Simulation summary

MoHf2S6 in R-3
functional: rVV10
bulk modulus B0: 41 GPa

TaNbRu2 in P4/mmm
functional: PET-OMAD-S (machine-learned potential)
Voigt–Reuss–Hill shear modulus: 75.81 GPa
Young's modulus E in the Hill approximation: 205.4 GPa
elastic modulus C11: 376.3 GPa
elastic modulus C12: 146.9 GPa
elastic modulus C13: 189.0 GPa
elastic modulus C33: 325.1 GPa

TaNi6Sn in P4/mmm
functional: BEEF-vdW
electronic density of states near the Fermi level (within about 0.2 eV): 0.626 states/eV per atom

Ag2AuCoO4 in Pm, cell parameters taken from Na2AuCoO4
functional: DFT-r2SCAN
highest phonon frequency at q = 0 for the cell used in the calculation: 636.2 cm-1
max. atomic spin moment ms: 1.598 μ_B

CuAgZnSiSTe3 in P1
functional: DFT-HSE06
cell volume per atom: 26.0 Å3/atom

WRu2Ir in P4/mmm
functional: DFT-PBEsol
electrical resistivity at 300 K: 10.5 μΩ-cm

NbW3Ti2C3 in P3m1
functional: DFT (LDA)
electronic density of states near the Fermi level (within about 0.2 eV): 0.457 states/eV per atom

Ba2BN2H in R-3m
functional: PET-MAD-S 1.6 (machine-learned potential)
remark: without LO-TO splitting
top zone-centre optical mode: 1715 cm-1